{"formula": "O3 Pb1 Zr1", "sg": "Pbam", "case": "Sn_Pb, 4-fold oxygen-coordinated 4g site, mean bond distance 2.50 Å", "xc": "r²SCAN with HSE06 band edges", "remark": "the host's gap is unsure; the carriers probably lie mostly on the host's atoms", "transition level above valence band (+2/0) [eV]": 1.39, "transition level below conduction band (+2/0) [eV]": 2.47}
{"formula": "ferroelectric LiTaO3", "case": "C_i", "xc": "HSE06", "remark": "a lower state may be missing; a charge may not be stable; the host's gap is unsure; this method missed its lab check", "transition level above valence band (0/-1) [eV]": 4.31, "transition level below conduction band (0/-1) [eV]": 1.18, "transition level above valence band (-1/-2) [eV]": 4.47, "transition level below conduction band (-1/-2) [eV]": 1.02}
{"formula": "ceria (CeO2)", "sg": "Fm-3m", "case": "interstitial W", "xc": "DD-RSH-CAM", "remark": "a lower state may be missing; spin-orbit coupling matters here, and is left out; less sure for a partly filled d or f shell; r2SCAN misplaces the host's 4f levels; an unsure finite-size correction; a charge may not be stable; this method missed its lab check", "transition level above valence band (+6/+5) [eV]": 2.12, "transition level below conduction band (+6/+5) [eV]": 3.01}
{"formula": "alpha-quartz SiO2", "sg": "P3221", "case": "interstitial Pt, net spin 0 μB at charge 0 and 1 μB at charge -1", "xc": "DD-r²SCAN", "remark": "one charge is never the lowest (negative U)", "transition level above valence band (0/-1) [eV]": 8.18, "transition level below conduction band (0/-1) [eV]": 2.40}
{"formula": "Ge-for-Se substitution in a freestanding 2H-phase MoSe2 monolayer", "xc": "HSE06", "remark": "such values missed their lab check", "transition level above valence band (+1/0) [eV]": -0.12, "transition level below conduction band (+1/0) [eV]": 2.09, "transition level relative to the vacuum level (+1/0) [eV]": -5.84, "transition level above valence band (0/-1) [eV]": 1.00, "transition level below conduction band (0/-1) [eV]": 0.97, "transition level relative to the vacuum level (0/-1) [eV]": -4.72}
{"formula": "Ga1 In1 O4 Zn1", "sg": "P2/m", "case": "vanadium substituting for gallium, ordered-cation model, N↑ − N↓ equivalent to 1 μB at q = +1 and 2 μB at q = 0", "xc": "DD-r²SCAN", "transition level above valence band (+1/0) [eV]": 2.82, "transition level below conduction band (+1/0) [eV]": 1.26}
{"formula": "C", "sg": "Fd-3m", "case": "Rh on C's site, in its lowest form at each charge", "xc": "HSE06", "transition level above valence band (+1/0) [eV]": 2.88, "pressure coefficient of the transition level's height above the valence band (+1/0) [meV/GPa]": 3, "pressure coefficient of the transition level's depth below the conduction band (+1/0) [meV/GPa]": 2}
{"formula": "interstitial Mo in amorphous Ga2O3", "case": "ground-state site in each structural model, averaged over models", "xc": "PBEsol on r²SCAN geometries", "remark": "not checked against measurements; a learned potential made the glass", "transition level above valence band (+5/+4) [eV]": 0.64}
{"formula": "beta-Si3N4", "sg": "P6_3/m", "case": "Mn_Si, N↑ − N↓ equivalent to 4 μB at q = -1 and 5 μB at q = -2", "xc": "r2SCAN", "remark": "this method missed its lab check", "transition level above valence band (-1/-2) [eV]": 2.60, "transition level below conduction band (-1/-2) [eV]": 2.39}
{"formula": "zinc-blende SiC", "case": "Be_Si, lowest formation energy configuration for each q", "xc": "r2SCAN", "remark": "not checked against measurements", "transition level above valence band (-1/-2) [eV]": 0.92, "pressure coefficient of the transition level's height above the valence band (-1/-2) [meV/GPa]": -2, "pressure coefficient of the transition level's depth below the conduction band (-1/-2) [meV/GPa]": -1, "lab value": "SiC (6H, P63mc): defect level above the valence band 0.6 eV (for Be, acceptor, second level, thermal ionisation)"}
{"formula": "Si substituting for B in free-standing single-layer h-BN", "xc": "rev-vdW-DF2", "remark": "such values missed their lab check", "transition level above valence band (+1/0) [eV]": 0.89, "transition level relative to the vacuum level (+1/0) [eV]": -5.09, "transition level above valence band (0/-1) [eV]": 3.38, "transition level relative to the vacuum level (0/-1) [eV]": -2.59}
{"formula": "zinc-blende AlSb", "case": "Ge_Al", "xc": "HSE06", "remark": "spin-orbit coupling matters here, and is left out; this method missed its lab check", "transition level above valence band (+1/0) [eV]": 1.19, "transition level below conduction band (+1/0) [eV]": 0.57, "transition level above valence band (0/-1) [eV]": 1.53, "transition level below conduction band (0/-1) [eV]": 0.22}
{"formula": "rhombohedral AlF3", "case": "Mo_i", "xc": "DD-RSH-CAM", "remark": "a lower state may be missing; less sure for a partly filled d or f shell; the carriers may be the host's own; a charge may not be stable; the host's gap may be too wide; this method missed its lab check", "transition level above valence band (+4/+3) [eV]": 3.59, "transition level below conduction band (+4/+3) [eV]": 11.92}
{"formula": "YAG (Y3Al5O12)", "sg": "Ia-3d", "case": "Cl on O's site", "xc": "HSE06", "remark": "a lower state may be missing; a charge may not be stable; the host's gap may be too narrow; this method missed its lab check", "transition level above valence band (+1/0) [eV]": 5.95, "transition level below conduction band (+1/0) [eV]": 0.35}
{"formula": "interstitial O in amorphous In-Ga-Zn oxide (In:Ga:Zn = 2:1:1)", "case": "at a site where it rests at charge 0 as a peroxide ion, with O bonded to Zn at 2.09 Å, Zn at 2.13 Å, In at 2.36 Å, and O bonded to Ga at 1.95 Å, Zn at 2.08 Å, In at 2.36 Å", "xc": "HSE06", "remark": "a learned potential made the glass; not checked against measurements, and a related check on crystals missed; one site in one model; includes a lasting rearrangement of the glass", "transition level above valence band (0/-2) [eV]": 1.41}
{"formula": "Sn_Se in free-standing monolayer InSe", "xc": "HSE06", "remark": "such values missed their lab check", "transition level above valence band (-1/-2) [eV]": 2.41, "transition level below conduction band (-1/-2) [eV]": -0.14, "transition level relative to the vacuum level (-1/-2) [eV]": -4.02}